compound; symmetry; case; functional; remark; result
tetragonal PbTiO3; No. 99; Au incorporated on the Ti sublattice, substituted fraction x = 1/8; PBEsol+U; -; "total magnetization of the cell 0.904 μ_B; largest local spin magnetic moment μ_spin 0.425 μ_B"
pyrite-type PtN2; -; Ni incorporated on the N sublattice, substituted fraction x = 1/16; PBEsol+SOC; -; "total magnetization of the cell 0.922 μ_B; largest local spin magnetic moment μ_spin 0.428 μ_B; maximum on-site orbital magnetic moment (absolute value) 0.005 μ_B"
CmO2; Fm-3m; In substituting for Cm, 1 in 8; DFT (r2SCAN); -; "total magnetization of the cell 41 μ_B; largest local spin magnetic moment μ_spin 5.985 μ_B"
RaAs2O6; No. 162; neutral vacancy on the As sublattice, 27-atom supercell; PBEsol+SOC; -; "total magnetization of the cell 4.984 μ_B; largest local spin magnetic moment μ_spin 0.579 μ_B; maximum on-site orbital magnetic moment (absolute value) 0.004 μ_B"
K2NaInBr4; No. 10; Pb incorporated on the Na sublattice, substituted fraction x = 1/4; DFT-PBEsol; -; "total magnetization of the cell 1 μ_B; largest local spin magnetic moment μ_spin 0.350 μ_B"
TiNi6Zn; No. 123; Cu incorporated on the Ni sublattice (site 2 of 2), substituted fraction x = 1/24; DFT-PBEsol; doubtful: two programs disagree under PBEsol; total magnetization of the cell 2.173 μ_B
orthorhombic FeSi2; -; Zn incorporated on the Si sublattice (site 1 of 2), substituted fraction x = 1/16; PBEsol+SOC; doubtful: the moment doesn't fit the electron count, so bands are partly filled on this k-mesh; "total magnetization of the cell 1.158 μ_B; largest local spin magnetic moment μ_spin 0.666 μ_B; maximum on-site orbital magnetic moment (absolute value) 0.037 μ_B"
delafossite YCuO2; R-3m; Ti substituting for Y, 1 in 7; PBEsol+SOC; -; "total magnetization of the cell 0.999 μ_B; largest local spin magnetic moment μ_spin 0.760 μ_B; maximum on-site orbital magnetic moment (absolute value) 0.004 μ_B"
Ga5AlN4P2; No. 143; neutral vacancy on the N sublattice (next to 1 Al and 3 Ga), 36-atom supercell; DFT (LDA); doubtful; "total magnetization of the cell 0.160 μ_B; largest local spin magnetic moment μ_spin 0.044 μ_B"
Al5As3Se3; No. 6; neutral vacancy on the As sublattice (site 2 of 2), 33-atom supercell; r2SCAN+rVV10; -; "total magnetization of the cell 1 μ_B; largest local spin magnetic moment μ_spin 0.092 μ_B"
MnN; No. 225; Br incorporated on the N sublattice, substituted fraction x = 1/16; HISS; not the ground state; "total magnetization of the cell 63.62 μ_B; largest local spin magnetic moment μ_spin 3.785 μ_B"
BaO6Br2; C2/c; neutral Br vacancy, 36-atom cell; mBEEF; -; "total magnetization of the cell 1 μ_B; largest local spin magnetic moment μ_spin 0.378 μ_B"
orthorhombic CuGeO3; No. 51; Pb incorporated on the Ge sublattice, substituted fraction x = 1/8; N12; "not the ground state; doubtful: the moment doesn't fit the electron count, so bands are partly filled on this k-mesh"; "total magnetization of the cell 4.787 μ_B; largest local spin magnetic moment μ_spin 0.504 μ_B"
Ag4CdGe2S7; Cc; Pd substituting for Ag (site 4 of 4), 1 in 8; DFT-PBEsol; doubtful; "total magnetization of the cell 0.107 μ_B; largest local spin magnetic moment μ_spin 0.038 μ_B"
CaF2; P-62m; neutral Ca vacancy (site 1 of 2), 27-atom cell; SOGGA; -; "total magnetization of the cell 2 μ_B; largest local spin magnetic moment μ_spin 0.217 μ_B"
chalcopyrite CdGeAs2; -; Zr incorporated on the Cd sublattice, substituted fraction x = 1/8; mBEEF; -; "total magnetization of the cell 1.926 μ_B; largest local spin magnetic moment μ_spin 0.874 μ_B"
InMnVF6; P312; neutral Mn interstitial, 27-atom cell; DFT-PBEsol; -; "total magnetization of the cell 28 μ_B; largest local spin magnetic moment μ_spin 4.413 μ_B"
Cd6SSe3Te2; Pm; Sb substituting for Te (site 1 of 2), 1 in 8; DFT (r2SCAN); doubtful; "total magnetization of the cell 0.998 μ_B; largest local spin magnetic moment μ_spin 0.214 μ_B"
Li2SnS3; No. 15; neutral vacancy on the Sn sublattice (site 2 of 2), 24-atom supercell; BEEF-vdW; doubtful: the moment doesn't fit the electron count, so bands are partly filled on this k-mesh; "total magnetization of the cell 2.375 μ_B; largest local spin magnetic moment μ_spin 0.346 μ_B"
Ac2MnNiO6; No. 12; Ge incorporated on the Mn sublattice, substituted fraction x = 1/4; DFT-PBEsol; -; "total magnetization of the cell 17 μ_B; largest local spin magnetic moment μ_spin 2.675 μ_B"
Cs2PoCl2Br4; I4/mmm; Bi substituting for Po, 1 in 4; DFT (r2SCAN); -; "total magnetization of the cell 1 μ_B; largest local spin magnetic moment μ_spin 0.133 μ_B"
GdMnGe2O7; Cmme; S substituting for O (next to 2 Ge), 1 in 28; DFT (r2SCAN); doubtful: the cell isn't fully relaxed; "total magnetization of the cell 44 μ_B; largest local spin magnetic moment μ_spin 6.933 μ_B"
InGaO3 II; -; Re incorporated on the Ga sublattice, 25% Re doping; TASK; doubtful: the moment doesn't fit the electron count, so bands are partly filled on this k-mesh; "total magnetization of the cell 1.065 μ_B; largest local spin magnetic moment μ_spin 0.931 μ_B"
ilmenite-type NiTiO3; -; Re incorporated on the Ti sublattice, substituted fraction x = 1/8; DFT (r2SCAN); "not the ground state; doubtful: the run may have ended in a false, metastable or unconverged electronic or spin state"; total magnetization of the cell 15 μ_B
LaCoH6; No. 166; Zr incorporated on the La sublattice, substituted fraction x = 1/4; hybrid DFT (HSE06); doubtful; "total magnetization of the cell 0.250 μ_B; largest local spin magnetic moment μ_spin 0.108 μ_B"
Ru2Co2PtAl5; P4mm; neutral Al vacancy (site 2 of 5), 40-atom cell; r2SCAN+rVV10; doubtful; total magnetization of the cell 2.618 μ_B
CrFeSi; F-43m; Bi substituting for Si, 1 in 16; DFT (r2SCAN); doubtful: the moment doesn't fit the electron count, so bands are partly filled on this k-mesh; "total magnetization of the cell 0.778 μ_B; largest local spin magnetic moment μ_spin 0.503 μ_B"
Sn6GeSi5; No. 156; neutral vacancy on the Sn sublattice (site 3 of 6), 36-atom supercell; r2SCAN0; doubtful; total magnetization of the cell 2 μ_B
CuAlTe2; No. 122; Ta incorporated on the Al sublattice, substituted fraction x = 1/8; DFT (LDA); -; "total magnetization of the cell 2.002 μ_B; largest local spin magnetic moment μ_spin 1.110 μ_B"
ScNbO4; No. 12; Fe incorporated on the Sc sublattice, substituted fraction x = 1/6; LDA+U; -; "total magnetization of the cell 5 μ_B; largest local spin magnetic moment μ_spin 4.127 μ_B"
PbClBr; No. 62; In incorporated on the Pb sublattice, substituted fraction x = 1/8; DFT (r2SCAN); -; "total magnetization of the cell 1 μ_B; largest local spin magnetic moment μ_spin 0.379 μ_B"
K2Cr2O7; No. 15; neutral vacancy on the Cr sublattice, 44-atom supercell; TM; doubtful: the run may have ended in a false, metastable or unconverged electronic or spin state; "total magnetization of the cell 0.000 μ_B; largest local spin magnetic moment μ_spin 0.755 μ_B"